{"compound": "YScZnAl", "space_group": "F-43m", "method": "r²SCAN", "Y 4d projected DOS at the Fermi level (states/eV per Y atom)": 0.83, "Sc 3d projected DOS at the Fermi level (states/eV per Sc atom)": 1.06, "Zn 3d projected DOS at the Fermi level (states/eV per Zn atom)": 0.014, "Al 3p projected DOS at the Fermi level (states/eV per Al atom)": 0.091}
{"compound": "InPO4·2H2O", "space_group": "P2_1/c", "method": "r²SCAN", "energy separation between the two highest valence bands [eV]": 0.00}
{"compound": "Pd6Cu5Sb", "space_group": "Cmmm", "method": "r²SCAN", "distance between the nearest palladium and copper atoms [Å]": 2.58, "distance between the nearest palladium and antimony atoms [Å]": 2.67}
{"compound": "LaEuAu2", "space_group": "P2_1/m", "method": "r²SCAN", "mean La Bader volume [Å^3]": 24.0, "mean Eu Bader volume [Å^3]": 21.6, "mean Au Bader volume [Å^3]": 31.9}
{"compound": "LuTiF6", "space_group": "Immm", "method": "HSE06", "calculated smallest valence-to-conduction band separation at the same k-point [eV]": 3.15}
{"compound": "Ta6CoRh5", "space_group": "Immm", "method": "r²SCAN", "DOS at EF with SOC [per eV per atom]": 0.76, "E_coh (SOC) [eV/atom]": 6.75}
{"compound": "Mg30NbVO32", "space_group": "P4/mmm", "method": "r2SCAN+U", "magnetic moment per atom [μB/atom]": 0.0}
{"compound": "BaSr2Sn3O9", "space_group": "C2", "method": "r²SCAN", "calculated min. direct gap (incl. SOC) [eV]": 2.32}
{"compound": "V6PdGe", "space_group": "Pm-3", "method": "r²SCAN", "electric field gradient (EFG) Vzz at vanadium nuclei [×10²¹ V/m²]": -1.92, "vanadium electric field gradient (EFG) asymmetry parameter": 0.84, "modulus of the vanadium nuclear quadrupole coupling e²Qq/h [MHz]": 2.41, "highest nuclear quadrupole resonance frequency of vanadium [MHz]": 0.477, "electric field gradient (EFG) Vzz at palladium nuclei [×10²¹ V/m²]": 1.61, "palladium electric field gradient (EFG) asymmetry parameter": 0.00}
{"compound": "β-RbSmMo2O8", "method": "HSE06", "remark": "4f levels left out", "calculated smallest valence-to-conduction band separation at the same k-point [eV]": 5.11}
{"compound": "Ca2IrPt3Al4", "space_group": "P-4m2", "method": "r²SCAN", "shear modulus of elasticity [GPa]": 40.4, "Young's modulus [GPa]": 109, "Poisson's ratio (μ)": 0.35, "D_calc [g/cm3]": 8.71, "bulk modulus −V(∂P/∂V) [GPa]": 121, "elastic anisotropy index Aᵁ": 0.17}
{"compound": "Tl3HoSc2Te6", "space_group": "C2/m", "method": "r2SCAN+rVV10", "electron DOS mass mde [m_e]": 3.9, "300 K effective density of conduction-band states NC [cm^-3]": 1.9e+20, "gap to the next-higher conduction band [eV]": 0.04, "hole mass [m_e]": 0.20, "density-of-states mass md* for holes [m_e]": 0.21, "Nv at 300 K [cm^-3]": 2.4e+18}
{"compound": "calcium nitride bromide", "space_group": "R-3m", "method": "r²SCAN", "modulus of the nitrogen nuclear quadrupole coupling e²Qq/h [MHz]": 0.480, "highest nuclear quadrupole resonance frequency of nitrogen [MHz]": 0.360, "electric field gradient (EFG) Vzz at bromine nuclei [×10²¹ V/m²]": 9.85, "bromine electric field gradient (EFG) asymmetry parameter": 0.00, "modulus of the bromine nuclear quadrupole coupling e²Qq/h [MHz]": 73.5, "highest nuclear quadrupole resonance frequency of bromine [MHz]": 36.8}
{"compound": "SrLaAuSe2S", "space_group": "Cmcm", "method": "r2SCAN+rVV10", "conduction-band effective mass [m_e]": 0.28}
{"compound": "Sr6Nb7O21", "space_group": "R-3", "method": "r²SCAN", "remark": "metallic, and in good metals electrons carry most of the heat", "bulk/shear modulus ratio": 1.94, "speed of sound (longitudinal) [km/s]": 7.69, "transverse sound velocity [km/s]": 4.25, "mean sound velocity vm [km/s]": 4.74, "Debye temperature [K]": 595, "lower limit of lattice thermal conductivity [W/(m K)]": 1.6}
{"compound": "K2SrPbF8", "space_group": "P2/m", "method": "r²SCAN", "E above hull [meV per atom]": 54, "cohesive energy (E_coh) [eV/atom]": 4.08, "D_calc [g/cm3]": 4.45, "E_form (SOC) [eV/atom]": -2.946}
{"compound": "PbMnPuO5", "space_group": "C2/c", "method": "r2SCAN+U shifted to the HSE06 gap", "calculated absorption threshold measured from the band-gap energy [eV]": 0.10, "direct absorption onset at α = 10 μm⁻¹ [eV]": 2.01, "absorption coefficient at 589 nm from direct transitions [per μm]": 18, "photovoltaic efficiency limit of a 0.5 μm film from direct optical transitions [%]": 26.7}
{"compound": "Fe2Ni8Al", "space_group": "C2/m", "method": "r²SCAN", "incompressibility [GPa]": 199}
{"compound": "BaMgS2", "space_group": "P2_1/c", "method": "r2SCAN + spin-orbit coupling", "spin-orbit-induced spin splitting in the valence band [meV]": 0.00, "linear-in-k valence-band spin-splitting parameter [eV Å]": 0.00, "conduction band spin-splitting energy [meV]": 0.00, "linear spin-splitting coefficient of the conduction band [eV Å]": 0.00}
{"compound": "Hf2Ir3Sn2", "space_group": "R3m", "method": "r²SCAN", "cell volume per atom [Å^3/atom]": 19}
{"compound": "Rb2AcPuO6", "space_group": "Fm-3m", "method": "r2SCAN shifted to the HSE06 gap", "static index of refraction (electronic only)": 2.08, "optical dielectric constant": 4.32, "index of refraction n for 589 nm light": 2.18, "reciprocal dispersive power": 13, "direct absorption onset at α = 1 μm⁻¹ [eV]": 3.42, "calculated absorption threshold measured from the band-gap energy [eV]": 0.24}
{"compound": "Zr3Al2N", "space_group": "P4_132", "method": "r²SCAN", "magnetic moment per atom [μB/atom]": 0.1}
{"compound": "Sc2Rh4Ir2C", "space_group": "I4/mmm", "method": "r²SCAN", "distance between the nearest iridium and carbon atoms [Å]": 2.02, "distance between the nearest rhodium and carbon atoms [Å]": 2.05, "distance between the nearest scandium and rhodium atoms [Å]": 2.81}
{"compound": "Sr2AgSn", "space_group": "Fm-3m", "method": "r²SCAN", "remark": "elastically unstable", "elastic constant C11 [GPa]": 29.9, "elastic constant C12 [GPa]": 38.2, "elastic constant C44 [GPa]": 26.7}